Calculated properties

According to r2SCAN, Ba2InO4 (barium indium oxide) (I4/mmm) has a ρ of 6.35 g/cm3, a ΔE vs. competing phases of 64 meV/atom, an atomisation energy per atom of 4.83 eV atom⁻¹ and an electronic density of states at the Fermi level N(E_F) of 0.36 per eV per atom. According to r2SCAN, Pb2WO5 (lead tungsten oxide) (C2/m) has a ρ of 7.98 g/cm3, a ΔE vs. competing phases of 5 meV/atom and an atomisation energy per atom of 5.35 eV atom⁻¹. At the r2SCAN level, MgRuO4 (magnesium ruthenium oxide) (P2_1/c) shows a ρ of 4.90 g/cm3, an atomisation energy per atom of 4.81 eV atom⁻¹ and an electronic density of states at the Fermi level N(E_F) of 0.121 per eV per atom. According to r2SCAN, intermetallic PdAg40Au15 (P1) has a ρ of 12.62 g/cm3, a ΔE vs. competing phases of 12 meV/atom, an atomisation energy per atom of 3.09 eV atom⁻¹ and an electronic density of states at the Fermi level N(E_F) of 0.26 per eV per atom. According to r2SCAN+rVV10, intermetallic Pt2Al3 (P-3m1) has a ρ of 9.88 g/cm3, a ΔE vs. competing phases of -58 meV/atom, an atomisation energy per atom of 5.75 eV atom⁻¹ and an electronic density of states at the Fermi level N(E_F) of 0.17 per eV per atom. As measured, Pt2Al3 (phase not stated) has a density of 9.862 g/cm³ (phase stable below 1794 K, X-ray). According to r2SCAN, U3HfN4 (P2/c) has a ρ of 14.25 g/cm3, a ΔE vs. competing phases of 32 meV/atom, an atomisation energy per atom of 6.86 eV atom⁻¹ and an electronic density of states at the Fermi level N(E_F) of 0.82 per eV per atom. At the r2SCAN level, Zn3Ga2Se6 (C2) shows a ρ of 5.16 g/cm3, a ΔE vs. competing phases of 14 meV/atom and an atomisation energy per atom of 3.08 eV atom⁻¹. According to optB86b-vdW, InS (indium sulfide) (P6_3/mmc) has a ρ of 4.58 g/cm3 and a ΔE vs. competing phases of 19 meV/atom. Experiment gives InS (orthorhombic, Pnnm) a density of 5.2 g/cm³ (298 K). At the r2SCAN level, intermetallic ErNiGa2 (Cmcm) shows a ρ of 9.13 g/cm3, a ΔE vs. competing phases of -29 meV/atom and an electronic density of states at the Fermi level N(E_F) of 0.36 per eV per atom. According to r2SCAN, intermetallic WAl4 (Cm) has a ρ of 6.13 g/cm3, a ΔE vs. competing phases of 35 meV/atom, an atomisation energy per atom of 4.63 eV atom⁻¹ and an electronic density of states at the Fermi level N(E_F) of 0.33 per eV per atom. Experiment gives WAl4 (Cm) a density of 6.04 g/cm³ (X-ray). At the r2SCAN level, LaPt2Ge3 (lanthanum platinum germanide) (I4/mmm) shows a ρ of 10.46 g/cm3, a ΔE vs. competing phases of 75 meV/atom, an atomisation energy per atom of 5.28 eV atom⁻¹ and an electronic density of states at the Fermi level N(E_F) of 0.56 per eV per atom. At the optB86b-vdW level, CdI2-type MnI2 shows a ρ of 5.22 g/cm3 and a ΔE vs. competing phases of -129 meV/atom. As measured, it has a density of 5.01 g/cm³ (CdI2 type, from X-ray lattice parameters, X-ray diffraction). According to PBEsol, Ti4OsBi2 (I4/mcm) has a ρ of 9.62 g/cm3, a ΔE vs. competing phases of 41 meV/atom and an electronic density of states at the Fermi level N(E_F) of 0.64 per eV per atom. According to r2SCAN, Au8SbO4(AsO4)7 (C2) has a ρ of 6.04 g/cm3, a ΔE vs. competing phases of 29 meV/atom and an atomisation energy per atom of 3.68 eV atom⁻¹. According to r2SCAN, SrLa2Cu6 (P6/mmm) has a ρ of 6.49 g/cm3, a ΔE vs. competing phases of 19 meV/atom, an atomisation energy per atom of 3.81 eV atom⁻¹ and an electronic density of states at the Fermi level N(E_F) of 0.60 per eV per atom. At the PBEsol level, BaCu6As2 (P4/mmm) shows a ρ of 7.54 g/cm3 and an electronic density of states at the Fermi level N(E_F) of 0.35 per eV per atom. At the r2SCAN level, intermetallic HfGa2 (I4_1/amd) shows a ρ of 10.26 g/cm3, a ΔE vs. competing phases of -7 meV/atom, an atomisation energy per atom of 4.54 eV atom⁻¹ and an electronic density of states at the Fermi level N(E_F) of 0.29 per eV per atom. According to r2SCAN, Zr5CN4 (R-3m) has a ρ of 7.09 g/cm3, a ΔE vs. competing phases of 16 meV/atom, an atomisation energy per atom of 7.29 eV atom⁻¹ and an electronic density of states at the Fermi level N(E_F) of 0.29 per eV per atom. At the r2SCAN level, intermetallic NbRh (P4/mmm) shows a ρ of 10.40 g/cm3, a ΔE vs. competing phases of 0 meV/atom, an atomisation energy per atom of 6.36 eV atom⁻¹ and an electronic density of states at the Fermi level N(E_F) of 0.79 per eV per atom. At the r2SCAN+rVV10 level, intermetallic Ba7Pt5 (C2/m) shows a ρ of 7.76 g/cm3, a ΔE vs. competing phases of 35 meV/atom, an atomisation energy per atom of 4.57 eV atom⁻¹ and an electronic density of states at the Fermi level N(E_F) of 0.48 per eV per atom. According to r2SCAN, LiWO3 (R3c) has a ρ of 7.63 g/cm3, a ΔE vs. competing phases of 40 meV/atom, an atomisation energy per atom of 5.88 eV atom⁻¹ and an electronic density of states at the Fermi level N(E_F) of 0.27 per eV per atom. According to r2SCAN+U, NaAlW2O8 (sodium aluminum tungsten oxide) (P2/c) has a ρ of 6.71 g/cm3 and a ΔE vs. competing phases of -8 meV/atom. At the PBEsol level, Cu8Ga7SbO16 (C2/m) shows a ρ of 6.23 g/cm3 and a ΔE vs. competing phases of 74 meV/atom. According to r2SCAN, Ba8Bi15PO48 (P312) has a ρ of 6.78 g/cm3, a ΔE vs. competing phases of 49 meV/atom and an atomisation energy per atom of 4.16 eV atom⁻¹.